We ran CCSD(T)//PBE0-D3(BJ) on the gas-phase reaction Rh(MeCp)(C2H4)2 + H2 → RhH(C2H4)2 + MeCpH (remark: not checked against measurements; the saddle lies below the separated products; oxidative addition wasn't searched) and found that its activation enthalpy at 298 K (one step, from separated reactants) is 178.5 kJ/mol. When a 6-atom Cu cluster on bare TiN(111), ending in Ti (lowest form found, unreacted with the surface) is calculated with DFT (PBEsol) (remark: the same calculation in r2SCAN+rVV10 missed its lab check; a larger cell may hold a lower, longer shape; the slab's magnetism may be an artefact), the energy per atom relative to the bulk metal is -0.06 eV, the binding energy per atom against free atoms (positive if bound) is 4.13 eV, the energy to split into adsorbed clusters of 4 and 2 atoms is 0.56 eV and the energy to split into adsorbed clusters of 3 and 3 atoms is 0.51 eV. We ran transition-state theory on rev-vdW-DF2//r²SCAN+rVV10 on the reaction Ru(C6H6)(chd) → Ru(C6H6)* + chd (Ru(C6H6)(chd) = (benzene)(1,3-cyclohexadiene)ruthenium) on a-Ta₂O₅ slab with 4.7 surface OH per nm² (1.27 nm² cell, gas at 10 Pa) (remark: this method missed its lab check on sticking probabilities; a lower path may exist; one patch of a glass that a learned potential made; the saddle may be that of another motion; the slab has a lower form; with estimated vibrations) and found that its log10 of the rate constant of the reaction from the adsorbed state in s⁻¹ (250 °C) is -9.7. When Ti(cyclo[CCHCHCHCH])Cl3 adsorbed on Al-terminated γ-TiAl(110) is calculated with rev-vdW-DF2, the shortest bond from adsorbate Ti to surface Al is 2.79 Å, the shortest bond from adsorbate Ti to surface Ti is 2.81 Å, the shortest bond from adsorbate C to surface Al is 2.09 Å, the shortest bond from adsorbate Cl to surface Al is 2.31 Å, the Ti-C bond length within the adsorbate is 2.19 Å and the longest C-C bond length within the adsorbate is 1.48 Å. When an O atom (bonded to 3 In at 2.07 to 2.21 Å) in a-InGaO (In:Ga = 2:1) (defect-free, quenched sample 1) is calculated with r²SCAN with semicore states (remark: such values missed their lab check; a learned potential made the glass), the quadrupole coupling C_Q of ¹⁷O is 3.89 MHz. When a surface Ta atom (bonded to 5 N, and to O of the adsorbate; 0.5 Å below the adsorbate-free surface's top heavy atom; one of 2 alike) beside intact adsorbed O2 on clean cubic TaN(100) in a distorted geometry (coverage 0.65 per nm²) is calculated with r²SCAN ΔSCF on r²SCAN+rVV10 geometries (remark: its lab check passed, but had no case like this; the thin slab distorts; the surface is metastable, as it has a lower form; the slab is probably too thin, so it may be 0.4 eV off; at best metastable, as a reacted form is lower), the core-level Ta 4f7/2 binding-energy shift (relative to the substrate's own line) is -0.09 eV, the initial-state part of the Ta 4f7/2 shift (relative to the substrate's own line) is -0.23 eV and the final-state (screening) part of the Ta 4f7/2 shift (relative to the substrate's own line) is 0.14 eV. We ran a collision-limit estimate on CCSD(T)//PBE0-D3(BJ) on the gas-phase reaction AsMe2(NiPr2) → AsMe2 + NiPr2 (remark: not checked against measurements) and found that its log10 of an upper bound on the high-pressure rate constant in s⁻¹ (200 °C) is -5.6, its log10 of an upper bound on the high-pressure rate constant in s⁻¹ (300 °C) is -1.1 and its log10 of an upper bound on the high-pressure rate constant in s⁻¹ (400 °C) is 2.0. We ran DFT (PBEsol) on AlN in the NaCl (B1) structure containing 16.7% magnesium and 16.7% titanium on the metal sites (stress-free, one quasi-random Al32Mg8Ti8N48 cell) (remark: the same calculation in HSE06 missed its lab check) and found that its computed band gap (counting any defect levels) is 0.97 eV. When the F–vacancy complex (FC–VC) in 4H-SiC (in its lowest form at each charge) is calculated with HSE06 hybrid DFT (remark: not checked against measurements), the change in formation energy at a hydrostatic volume change of -1.5% (charge -1, Fermi level at the valence band top) is 69 meV, the change in formation energy at a hydrostatic volume change of +1.5% (charge -1, Fermi level at the valence band top) is -85 meV, the change in formation energy at -2% biaxial strain in the (001) plane (charge -1, Fermi level at the valence band top) is -18 meV, the change in formation energy at +2% biaxial strain in the (001) plane (charge -1, Fermi level at the valence band top) is -387 meV, the change in formation energy at -1% strain under uniaxial stress along [100] in the most favourable orientation (charge -1, Fermi level at the valence band top) is -99 meV and the change in formation energy at +1% strain under uniaxial stress along [100] in the most favourable orientation (charge -1, Fermi level at the valence band top) is -163 meV. We ran detailed balance with unit sticking on RPBE//rev-vdW-DF2 on CH₂CNH on the Ni/Si-terminated (111) surface of NiSi (remark: the same calculation in rev-vdW-DF2 missed its lab check on binding energies) and found that its log10 of the desorption rate constant in s⁻¹ (200 °C) is 1.3, its log10 of the desorption rate constant in s⁻¹ (300 °C) is 4.3 and its log10 of the desorption rate constant in s⁻¹ (400 °C) is 6.4. We ran RPBE ΔSCF on r²SCAN+rVV10 geometries on a surface Cu atom (bonded to 9 Cu, and to Si of the adsorbate; level with the adsorbate-free surface's top heavy atom; one of 3 alike) beside reacted SiBr4 (split into Br3Si (on Cu) and Br (on Cu)) on bare Cu(111) surface (coverage 1.14 per nm²) (remark: its lab check passed, but had no case like this; other products may be lower) and found that its core-level Cu 2p3/2 binding energy (from the Fermi level, calibrated to one measured line) is 932.94 eV and its core-level Cu 2p3/2 binding-energy shift (relative to the substrate's own line) is 0.13 eV. We ran transition-state theory on r²SCAN+rVV10 on (2,4-dimethylpentadienyl)(ethylcyclopentadienyl)ruthenium adsorbed on a full inhibitor layer of butanal (bound by butanal → C4H8O*; 0.9 per nm²) on amorphous Si3N4 with 4.3 NH2 and 4.3 NH per nm² (1.16 nm² cell, gas at 10 Pa) (remark: not checked against measurements; crowded by its periodic images; one patch of a glass that a learned potential made; the slab has a lower form; with estimated vibrations) and found that its log10 of the equilibrium fractional coverage by the intact molecule, ignoring reactions (250 °C) is -5.9. When the reaction SiH₂F(GeH₃) + H₂O₂ → H₂O + SiHF(OH)(GeH₃) in aqueous solution (undissociated molecules at 1 mol/L in pure water, no explicit solvent) is calculated with DLPNO-CCSD(T)/CBS//B3LYP-D4 plus ωB97M-V/SMD solvation (remark: checked against only a few measurements), the Gibbs energy of reaction at 25 °C is -451.1 kJ/mol. We ran HSE06 + Boltzmann transport with a constant mean free path on Nb5Ge3 (space group P63/mcm) (r2SCAN structure) (remark: the same calculation in r2SCAN missed its lab check; the mean Hall coefficient's sign depends on the scattering that is assumed) and found that its ordinary weak-field Hall coefficient at 295 K (negative if electron-like) (field along a) is 7.41 ×10⁻¹⁰ m³/C, its ordinary weak-field Hall coefficient at 295 K (negative if electron-like) (field along c) is -14.6 ×10⁻¹⁰ m³/C and its ordinary weak-field Hall coefficient at 295 K (negative if electron-like) (averaged over directions) is 0.084 ×10⁻¹⁰ m³/C. When a shorted MFM stack of NbN(110)/o-Hf₀.₅Zr₀.₅O₂(001) (Pca21)/NbN(110) (8 cation planes thick, ordered alloy, rock-salt NbN strained to fit the film, abrupt single-domain model, polarization counted from cubic fluorite) is calculated with TASK on r²SCAN+rVV10 geometries (remark: not checked against measurements), the out-of-plane electric field in the film (negative if it opposes the polarization) is -8.2 MV/cm. When Mo(CO)6 adsorbed on a full inhibitor layer of butyl(dimethylamino)dimethylsilane (bound by SiMe2(nBu)(NMe2) + H* → SiC6H15* + C2H7N; 2.7 per nm²), less one molecule per cell, on a-Al₂O₃ slab with 7.2 surface OH per nm² (1.11 nm² cell) is calculated with ωB97M-V//r²SCAN+rVV10 (remark: not checked against measurements; one patch of a glass that a learned potential made; the reference layer relaxed to a lower form; the slab has a lower form), the molecular adsorption energy (negative if bound) is -0.52 eV.